First-principles data

* Al5Ge (Cmmm), (021) slab: r2SCAN surface energy 0.8 J/m2
* Ca2N9SrZr6 (C2/m): r2SCAN volume 13 Å³/atom
* Al2Bi6Mn7 (C2/m): r2SCAN largest atomic moment 4.03 μB, magnetisation 0.91 T, size of the spin polarisation at Fermi level 5 %, lead of parallel spins over the best other order 19 meV per magnetic atom
* Co4Pt4Cu (C2/m): r2SCAN shear modulus 80 GPa, Young's modulus 213 GPa
* HgMg2Te3 (Cmc21), substitutional Sb on the Te site: r2SCAN+rVV10, against HSE06's band edges defect's acceptor level, above the valence-band top 0.74 eV, defect's deepest level, from the nearer band edge 0.74 eV, peak energy of the acceptor's emission 1.14 eV, defect's classical barrier to capture 1.03 eV
* CdZnInAlAs2S2 (P21): r2SCAN binding energy of a hydrogen-like donor 15.9 meV, orbital radius of a hydrogen-like donor 42.3 Å, static permittivity that screens a point charge 10.7
* Cs2CuSbSe4 (Fddd): r2SCAN+rVV10 mean surface energy of the equilibrium shape 0.26 J/m², share of the equilibrium shape on its main form of face 40 %, flatness of the equilibrium shape 1.07, elongation of the equilibrium shape 1.86, sphericity of the equilibrium shape 0.88, formation energy of a 5 nm particle -0.681 eV per atom
* orthorhombic NaO3Ta (Pnma), H interstitial: derived from HSE06, and from a hydrogen-like model (on r2SCAN's band mass), and from the study of a defect (r2SCAN, against HSE06's band edges) formation energy of H⁺ at hydrogen's donor level 2.12 eV
* As12Ba5K2Mg4Mn8 (I4/mmm): r2SCAN+rVV10 net moment 0.0 μB/atom
* Cd3Zr2 (I4/mmm): PBEsol shear modulus 29 GPa, Young's modulus 78 GPa
* InAlN2 (Pmc21): r2SCANh theoretical band gap 2.5 eV; vs expt.: Al0.5In0.5N (alloy, wurtzite, P63mc): optical gap = 2.56 eV (film, sputtered on sapphire, degenerate n-type 10^20-10^21 cm-3, Burstein-Moss shifted)
* NaLa12Sn2VO24 (R-3): HSE06 theoretical band gap with spin-orbit coupling 3.30 eV
* CaHg2Cd2O4(OH)F (C2/m): r2SCAN+rVV10 net moment 0.0 μB/atom
* Al12BaCd4S12Se9 (Pmn21), neutral vacant Cd site: r2SCAN+rVV10 change of the net moment by a vacancy 0.00 μB
* As2In3KSe2 (I-4m2), elements: metals: r2SCAN+rVV10 energy of the cheapest swap of two unlike atoms 2.93 eV
* Cr2GeO6 (P42/mnm): r2SCAN largest atomic moment 1.80 μB, magnetisation 0.55 T, size of the spin polarisation at Fermi level 100 %, lead of parallel spins over the best other order 31 meV per magnetic atom
* Ta5NbIr4Pt2Al4Sb2 (C222): r2SCAN energy of formation -0.7 eV/atom
* ErNiSc (Pm): r2SCAN density 7.36 g/cm³, energy above competing phases 10 meV/atom, states at Fermi level 0.98 per eV per atom
* CaCuO3SScSr (P4/nmm), (102) slab: r2SCAN surface energy 0.8 J/m2
* PtZn3 (Pm-3m): r2SCAN density 11.63 g/cm³, energy above competing phases 46 meV/atom, cohesive energy 2.92 eV/atom, states at Fermi level 0.26 per eV per atom
* Co3CuGa4 (R3), (10-11) slab: r2SCAN (remark: on the CoGa side of (10−11), with the saddle 0.40 eV below the gas) barrier to splitting gaseous H2 in r2SCAN 0 eV
* GaIr3Mo3 (P63/m): r2SCAN+rVV10 shear modulus 124 GPa, Young's modulus 327 GPa
* BaLaO32Rb31Ti7 (P1): r2SCANh energy of formation -2.2 eV/atom
* B2CaO6Th (R-3): HSE06 theoretical band gap 6.8 eV